Task: estimate the r2SCAN meta-GGA result for κ-Ga2O3.
Answer: E_f -2.07 eV atom⁻¹
When Ga2O3 (C2/m) is measured, the formation enthalpy is -259.9 kcal/mol, or -2.254 eV/atom (298 K).

Task: estimate the r2SCAN, for the best-conducting or the mean polarisation result for Mg5Hf7Zr2N14 (C2/m).
Answer: energy of the lowest-lying plasmon mode for the most conducting or the mean polarization 1.92 eV

Task: estimate the r2SCAN+U, with HSE06's ε∞ result for Na6Fe3(PO4)4 (I-43d).
Answer: maximum zone-center phonon frequency with LO-TO splitting 1125 1/cm and dielectric factor 1/ε∞ − 1/ε0 in the Fröhlich coupling 0.303

Q: What does r2SCAN meta-GGA give for inverse perovskite Sc3AlC?
A: The average volume per atom is 18.2 Å^3/atom.